ordered Bi₃Te₁.₅S₂.₅ (Cm) was studied in LDA (remark: doubtful: it includes the strain energy of another functional's geometry), where its enthalpy of mixing ΔH_mix from the R3̄m end members Bi₃Te₄ and Bi₃S₄ equals 20.08 meV per atom.
Within N12, Bi6Te7S (Cm) (remark: doubtful: it includes the strain energy of another functional's geometry) is found to have an enthalpy of mixing ΔH_mix from the R3̄m end members Bi₃Te₄ and Bi₃S₄ of 15.29 meV per atom.